Simulation summary

Compound, Functional, Remark, Result
Ge0.35As0.17Te0.48 glass, r2SCAN+rVV10, a learned potential made the glass, gravimetric density 5.354 g/cm^3; modulus of elasticity 25.6 GPa; mean number of nearest neighbours 2.87; mean bond length ⟨d⟩ 2.632 Å; formation energy per atom (E_form) 0.0680 eV per atom
Sn0.8Si0.15In0.05O1.975 glass, r2SCAN+rVV10, a learned potential made the glass, gravimetric density 5.954 g/cm^3; modulus of elasticity 119 GPa; avg. CN of cations 5.60; mean bond length ⟨d⟩ 2.025 Å; formation energy per atom (E_form) -1.90 eV per atom
Al0.74B0.26O1.5 glass, r2SCAN+rVV10, a learned potential made the glass, gravimetric density 2.928 g/cm^3; modulus of elasticity 145 GPa; avg. CN of cations 4.26; mean bond length ⟨d⟩ 1.731 Å; formation energy per atom (E_form) -3.03 eV per atom
Hf0.65Si0.35O2 glass, r2SCAN+rVV10, a learned potential made the glass, gravimetric density 6.758 g/cm^3; modulus of elasticity 107 GPa; avg. CN of cations 5.42; mean bond length ⟨d⟩ 1.984 Å; formation energy per atom (E_form) -3.41 eV per atom
"HfZrYOxNy glass (Hf:Zr:Y = 44:35:21, O:N = 92:8)", r2SCAN+rVV10, a learned potential made the glass, gravimetric density 7.238 g/cm^3; modulus of elasticity 141 GPa; avg. CN of cations 6.37; mean bond length ⟨d⟩ 2.165 Å; formation energy per atom (E_form) -3.56 eV per atom
Sn0.55In0.19Ge0.18Al0.08O1.865 glass, r2SCAN+rVV10, a learned potential made the glass, gravimetric density 6.045 g/cm^3; modulus of elasticity 120 GPa; avg. CN of cations 5.51; mean bond length ⟨d⟩ 2.030 Å; formation energy per atom (E_form) -1.84 eV per atom
amorphous Si61Mg39 oxide, a learned potential, -, specific mass 2.510 g/cm^3; number density 75.35 atoms/nm³; cation coordination number (average) 4.274
La0.58Ti0.08Te0.34O1.71 glass, r2SCAN+rVV10, a learned potential made the glass, gravimetric density 5.805 g/cm^3; modulus of elasticity 60.1 GPa; avg. CN of cations 5.83; mean bond length ⟨d⟩ 2.332 Å; formation energy per atom (E_form) -2.80 eV per atom
amorphous Al29Ti27Zr25Hf19 oxide, r2SCAN+rVV10, a learned potential made the glass, gravimetric density 5.391 g/cm^3; modulus of elasticity 136 GPa; avg. CN of cations 5.75; mean bond length ⟨d⟩ 2.005 Å; formation energy per atom (E_form) -3.46 eV per atom
La0.59Si0.3Al0.11O1.65 glass, r2SCAN+rVV10, a learned potential made the glass, gravimetric density 5.020 g/cm^3; modulus of elasticity 80.9 GPa; avg. CN of cations 5.84; mean bond length ⟨d⟩ 2.268 Å; formation energy per atom (E_form) -3.50 eV per atom
Sn15.8Zn13.4Ga10.3O60.5 glass, r2SCAN+rVV10, a learned potential made the glass, gravimetric density 5.981 g/cm^3; modulus of elasticity 115 GPa; avg. CN of cations 5.02; mean bond length ⟨d⟩ 2.003 Å; formation energy per atom (E_form) -1.77 eV per atom
amorphous Hf74Ga15Nb11 oxide, r2SCAN+rVV10, a learned potential made the glass, gravimetric density 8.336 g/cm^3; modulus of elasticity 141 GPa; avg. CN of cations 6.15; mean bond length ⟨d⟩ 2.074 Å; formation energy per atom (E_form) -3.40 eV per atom
Sn0.11Si0.15Te0.74 glass, r2SCAN+rVV10, a learned potential made the glass, gravimetric density 5.220 g/cm^3; modulus of elasticity 19.6 GPa; mean number of nearest neighbours 2.64; mean bond length ⟨d⟩ 2.739 Å; formation energy per atom (E_form) 0.00183 eV per atom
amorphous In65Zn20Sn15 oxide, r2SCAN+rVV10, a learned potential made the glass, gravimetric density 6.599 g/cm^3; modulus of elasticity 108 GPa; avg. CN of cations 5.36; mean bond length ⟨d⟩ 2.114 Å; formation energy per atom (E_form) -1.74 eV per atom
Hf0.55Zr0.34Sr0.11O1.89 glass, r2SCAN+rVV10, a learned potential made the glass, gravimetric density 7.573 g/cm^3; modulus of elasticity 135 GPa; avg. CN of cations 6.57; mean bond length ⟨d⟩ 2.182 Å; formation energy per atom (E_form) -3.68 eV per atom
Si0.75Zr0.19P0.06O2.03 glass, r2SCAN+rVV10, a learned potential made the glass, gravimetric density 2.709 g/cm^3; modulus of elasticity 65.5 GPa; avg. CN of cations 4.23; mean bond length ⟨d⟩ 1.709 Å; formation energy per atom (E_form) -3.04 eV per atom
In0.38Sn0.35Zn0.27O1.54 glass, r2SCAN+rVV10, a learned potential made the glass, gravimetric density 6.527 g/cm^3; modulus of elasticity 111 GPa; avg. CN of cations 5.36; mean bond length ⟨d⟩ 2.085 Å; formation energy per atom (E_form) -1.72 eV per atom
"SiZrOxNy glass (Si:Zr = 86:14, O:N = 24:76)", r2SCAN+rVV10, a learned potential made the glass, gravimetric density 3.349 g/cm^3; modulus of elasticity 194 GPa; avg. CN of cations 4.27; mean bond length ⟨d⟩ 1.811 Å; formation energy per atom (E_form) -1.57 eV per atom
amorphous In41Sn39Si20 oxide, r2SCAN+rVV10, a learned potential made the glass, gravimetric density 5.869 g/cm^3; modulus of elasticity 109 GPa; avg. CN of cations 5.43; mean bond length ⟨d⟩ 2.040 Å; formation energy per atom (E_form) -2.01 eV per atom
amorphous Co67Fe19P14, DFT (r2SCAN), a learned potential made the glass, gravimetric density 8.100 g/cm^3; mean number of nearest neighbours 12.3; mean bond length ⟨d⟩ 2.506 Å; formation energy per atom (E_form) -0.0581 eV per atom
"YSiOxNy glass (Y:Si = 83:17, O:N = 57:43)", r2SCAN+rVV10, a learned potential made the glass, gravimetric density 4.888 g/cm^3; modulus of elasticity 120 GPa; avg. CN of cations 5.46; mean bond length ⟨d⟩ 2.251 Å; formation energy per atom (E_form) -2.77 eV per atom
Ti0.5Zr0.36Si0.14O2 glass, r2SCAN+rVV10, a learned potential made the glass, gravimetric density 4.275 g/cm^3; modulus of elasticity 118 GPa; avg. CN of cations 5.68; mean bond length ⟨d⟩ 1.988 Å; formation energy per atom (E_form) -3.37 eV per atom
Ge0.29Te0.23Se0.48 glass, r2SCAN+rVV10, a learned potential made the glass, gravimetric density 4.637 g/cm^3; modulus of elasticity 17.7 GPa; mean number of nearest neighbours 2.59; mean bond length ⟨d⟩ 2.467 Å; formation energy per atom (E_form) -0.116 eV per atom
Sn0.52Ge0.26In0.14Zn0.08O1.85 glass, r2SCAN+rVV10, a learned potential made the glass, gravimetric density 5.903 g/cm^3; modulus of elasticity 104 GPa; avg. CN of cations 5.38; mean bond length ⟨d⟩ 2.017 Å; formation energy per atom (E_form) -1.72 eV per atom